Crystal  Space group  Case  Functional  Remark  Result
non-crystalline Ga₂O₃  -  O atom (bonded to 3 Ga at 1.80 to 2.06 Å), quenched structure 7, no defects  r2SCAN meta-GGA  such values missed their lab check; a learned potential made the glass  quadrupole coupling C_Q of ¹⁷O 5.31 MHz; field-gradient asymmetry η 0.15
excess Sb atom in non-crystalline WSi₂  -  largest-void insertion with ionic relaxation, mean of the per-site values  r2SCAN meta-GGA  not checked against measurements; a learned potential made the glass  solution energy (against bulk Sb) 1.69 eV
ordered Hf₀.₅Zr₀.₅O₂  #7  Al_{Zr}-Sc_{Hf}, polar orthorhombic phase, Hf and Zr in alternate (001) planes, charge -1, spin 1/2, about C1 symmetry, nucleus: O with 2 Zr at 2.01 to 2.26 Å and 1 Hf at 2.13 Å, 2.63 Å from the atom with the most spin  HSE06 hybrid DFT  this charge is never the stable one  isotropic ¹⁷O hyperfine coupling a -12.0 MHz; axial ¹⁷O hyperfine coupling b (A∥ = a + 2b) -10.3 MHz; quadrupole coupling eQVzz/h of ¹⁷O 1.71 MHz; field-gradient asymmetry η 0.51; net spin on the atom (in its Voronoi cell) 0.057 electrons; net s spin on the atom (in its PAW sphere) 0.002 electrons
vapor-phase ligand metathesis of BH(CH₃)₂ with AlH₃ giving BH₂CH₃ and AlH₂(CH₃)  -  -  ωB97X-D3(BJ)  -  B-H distance (new bond in the first product) 1.20 Å; B-H Mayer bond order (new bond in the first product) 0.98; Hirshfeld charge on the B in the first product 0.18 e; Al-C distance (new bond in the second product) 1.95 Å; Al-C Mayer bond order (new bond in the second product) 1.07; Hirshfeld charge on the Al in the second product 0.52 e
non-crystalline In–Ga–Zn oxide with [In]:[Ga]:[Zn] = 3:1:1  -  H atom (neighbours Ga at 1.79 Å (which has 4 O), In at 1.80 Å (4 O); nearest O at 2.50 and 2.55 Å) at an O vacancy with one H 2.1 Å away (charge -1; as H on metal; the missing O was bonded to 1 In and 3 Zn; the metals nearest to the vacant site are Zn at 1.6 Å, Zn at 1.9 Å, In at 2.0 Å, Zn at 2.7 Å and Zn at 3.3 Å)  HSE06 on r²SCAN geometries  such values missed their lab check, which had only other elements; a learned potential made the glass; it may ionize in a larger cell; metals trap two of the electrons, and in HSE06 such forms are almost never as stable as charge +1  quadrupole coupling C_Q of ²H 0.074 MHz; field-gradient asymmetry η 0.17
clean RuAl(110) surface  -  ordered monolayer of the carboxylic acid C7HF5O2 (R-COOH → RCOO* + ½ H2, R = pentafluorophenyl), areal density 3.99 nm⁻², 2-molecule supercell  rev-vdW-DF2  not checked against measurements; r2SCAN+rVV10's magnetism here may be an artefact  reaction energy per molecule (from the uncoated surface and the gas, negative if favourable) -1.81 eV; reaction energy per area (from the uncoated surface and the gas, negative if favourable) -7.2 eV/nm²; work function of the uncoated surface 4.94 eV
GaF3(01-12) with one added GaF3 unit  -  reaction GaI3* → GaI3(g) at the added Ga atom (originally bonded to 6 F), 2.01 nm² cell  r²SCAN+rVV10  not checked against measurements; a state may be metastable  desorption energy of the etch product 2.04 eV
non-crystalline In–Ga–Zn oxide with [In]:[Ga]:[Zn] = 5:1:6  -  O atom (bonded to 3 In and 1 Zn; 3.53 Å from the defect) at an O vacancy (charge +2; the missing O was bonded to 2 In and 2 Zn; nearest metals In at 2.2 Å, Zn at 2.5 Å, Zn at 2.5 Å, Zn at 2.9 Å and Zn at 3.2 Å)  LAK on r²SCAN geometries  such values missed their lab check; a learned potential made the glass; includes a lasting rearrangement of the glass; the sign means little, as η is near 1  quadrupole coupling C_Q of ¹⁷O 2.54 MHz
borosilicate glass with four B to 15 Si (modelled as Si30B8O72)  -  reaction B-O + H2 → B-H + H-O of one molecule with one B-O bond, at one 1.38 Å bond picked for a low product, with the attacked B bonded to 3 O, and the leaving O to 2 B at an angle of 130° to the bond  PBE0-D3(BJ) on r²SCAN+rVV10 geometries  the glass is a bond-switching model  calculated gap of the cell at Γ (before the molecule comes) 8.28 eV; calculated gap of the cell at Γ (with the molecule beside it, before it reacts) 8.35 eV; calculated gap of the cell at Γ (at the transition state) 7.98 eV; calculated gap of the cell at Γ (in the product) 8.12 eV
first intermediate, Ga-P oxidation of Ga(OH)₂(H₂O)-PH₂ (GaP cluster) by H₂O₂, aq.  -  2 further explicit waters, etchant at 1 mol/L, multistep oxidation; at this point: with the bond whole and a new group other than water on the metal  ωB97M-V/SMD//B3LYP-D4  -  Ga-P Wiberg bond order (bond to the leaving group) 0.97; intrinsic atomic orbital charge on the central Ga 1.10 e; intrinsic atomic orbital charge on the leaving P -0.20 e
wurtzite-phase CdS (P6_3mc) with an Al concentration of 5.5×10²⁰ cm⁻³ (2.78% of the Cd sites)  -  periodically arranged neutral dopants, cell fixed to the undoped r2SCAN+rVV10 one  r2SCAN meta-GGA  the same calculation in HSE06 missed its lab check  change from spin-orbit coupling in the optical effective mass (undoped host with as many electrons in rigid bands) 0.0 %
Si  -  Au_{Si}-Crᵢ, charge +1, spin 1, about C3v symmetry, nucleus: Cr with 9 Si at 2.49 to 2.77 Å and 1 Au at 2.59 Å, part of the defect and with the most spin  r²SCAN on HSE06 geometries  not checked against measurements; may be spin-contaminated  quadrupole coupling eQVzz/h of ⁵³Cr 2.10 MHz
amorphous Ga-Zn oxide (Ga:Zn = 1:1)  -  O atom (bonded to 3 Zn; 3.08 Å from the defect) at an O vacancy holding one H (charge +1; as H on metal; the missing O was bonded to 2 Ga and 1 Zn; nearest metals Ga at 1.8 Å, Zn at 2.0 Å, Ga at 2.8 Å, Ga at 3.5 Å and Ga at 3.6 Å)  r2SCAN meta-GGA  such values missed their lab check; a learned potential made the glass  quadrupole coupling C_Q of ¹⁷O 3.12 MHz; field-gradient asymmetry η 0.76
single layer of NbOI₂-type TaOI₂  -  after relaxation of an initially polar structure  HSE06 on r²SCAN+rVV10 geometries  not checked against measurements; it has no polar well  calculated band gap 1.8 eV
interstitial C near the interface of SiO2 on Si3N4  -  1.3 Å into the amorphous SiO2 from interface 2, bonded to 1 N + 1 O + 1 Si at charge +2, bonded to 1 O + 2 Si at charge -2  r2SCAN meta-GGA  one site in one model; one charge is only metastable; its depth differs with its charge; the same calculation in HSE06 missed its lab check  transition level above valence band of amorphous Si3N4 (+2/+1) -0.13 eV
zinc-blende ZnS  F-43m  Re on Zn's site, with the pure elements as reservoirs  HSE06 hybrid DFT  a hybrid suits this metal reservoir poorly; not checked against measurements  formation energy with Fermi level at valence band top (charge -1) 8.00 eV